[r²SCAN] orthorhombic Ta₂WVC₄ in Amm2, no. 38: volumetric mass density = 12.48 g/cm³, mean nearest-neighbour (NN) spacing = 2.168 Å, lattice parameter along the a axis = 2.965 Å, lattice constant b = 5.633 Å, c-axis length = 10.27 Å, average distance from the V site to its 6 nearest neighbors = 2.207 Å
[r²SCAN] tetragonal PtZn₂In in I4̄m2, no. 119: volumetric mass density = 11.50 g/cm³, mean nearest-neighbour (NN) spacing = 2.815 Å, lattice parameter along the a axis = 4.015 Å, c-axis length = 7.893 Å, average distance from the Zn site to its 12 nearest neighbors = 2.823 Å
[HSE] rhombohedral LiAuF₂ in R3̄m, no. 166: volumetric mass density = 8.125 g/cm³, mean nearest-neighbour (NN) spacing = 2.043 Å, ⟨dNN⟩ for F = 2.041 Å
[r²SCAN+D3(BJ)] monoclinic Sb₈Te₁₁S in Pm, no. 6: volumetric mass density = 6.048 g/cm³, mean nearest-neighbour (NN) spacing = 2.826 Å, lattice parameter along the a axis = 12.06 Å, lattice constant b = 4.211 Å, c-axis length = 13.03 Å, angle between the a and c axes of the conventional cell = 90.67 degrees
[r²SCAN] cubic Ba₂TaSnO₆ in Fm3̄m, no. 225: volumetric mass density = 7.436 g/cm³, mean nearest-neighbour (NN) spacing = 2.212 Å, lattice parameter along the a axis = 8.428 Å, average distance from the Ta site to its 6 nearest neighbors = 1.991 Å
[HSE] ScZr2NbO8 in I-4: volumetric mass density = 5.636 g/cm³, mean nearest-neighbour (NN) spacing = 1.995 Å, lattice parameter along the a axis = 5.042 Å, c-axis length = 10.39 Å, average distance from the Sc site to its 8 nearest neighbors = 2.253 Å
[HSE] K5PS in P4/mmm: volumetric mass density = 1.886 g/cm³, mean nearest-neighbour (NN) spacing = 3.283 Å, lattice parameter along the a axis = 5.356 Å, c-axis length = 7.933 Å, average distance from the K site to its first coordination shell = 3.563 Å
[r²SCAN] hexagonal SrNi₂Al₉ in P6/mmm, no. 191: volumetric mass density = 3.550 g/cm³, mean nearest-neighbour (NN) spacing = 2.514 Å, lattice parameter along the a axis = 7.863 Å, c-axis length = 3.913 Å, average distance from the Ni site to its 9 nearest neighbors = 2.458 Å